## HNMe2 adsorbed on a free monolayer of MoS2, with one top S in 16 missing, associative (non-dissociative) adsorption at 0.72 nm⁻²
r2SCAN+rVV10 results
min. nonbonded d(N···S), N in adsorbate, S in surface: 3.11 angstrom